[rev-vdW-DF2] WMo in Cmmm, (100) surface, 6.3 Å film: workfunction = 4.23 eV
[DFT-PBEsol] rock-salt ScN in Fm-3m, (001) surface, 11.3 Å film: workfunction = 3.64 eV
[DFT-PBEsol] Ta₂VS₆, two-dimensional crystal: workfunction = 5.95 eV
[DFT-r2SCAN] (112̄0)-oriented HfTaN₂ surface in P6̄m2, 4.5 Å film: workfunction = 4.11 eV
[DFT-PBEsol] (001)-oriented rock-salt HfN surface, 6.7 Å film: workfunction = 2.33 eV; vs expt.: HfN (Fm-3m): work function = 3.7 eV
[DFT-PBEsol] (010)-oriented HfPdSi surface in Pnma, 3.9 Å film: workfunction = 4.48 eV
[DFT-PBE] (112̄0)-oriented HfMoN₂ surface in P6̄m2, 7.3 Å film: workfunction = 3.19 eV
[DFT-PBEsol] (001)-oriented rutile-type RuO₂ surface, 4.6 Å film: workfunction = 4.46 eV; vs expt.: RuO2 (P42/mnm): work function = 5 eV
[PW91] (110)-oriented Ti surface in Fm3̄m, 8.6 Å film: workfunction = 3.33 eV; vs expt.: Ti (P63/mmc): work function = 4.3 eV (approximate value)
[PBE+D3(BJ)] WMo2ReS8 in Pm, sheet, 1 layer: workfunction = 4.27 eV
[MS2] ordered GaTe₀.₅Se₀.₅, Ga-site Cd (CdGa) (next to 1 Ga and 3 Te) in a sheet, 25% Cd (remark: doubtful): workfunction = 5.66 eV
[DFT-PBE] W₃Ge₂Si₄, slab cut parallel to the (100) plane, about 12 Å thick ({112} on the underlying tetragonal axes), with Ta for the outermost Si: workfunction = 2.98 eV